Calculated properties

TaVCN in R3m by PBEsol -> atomic volume 9.8 Å³ per atom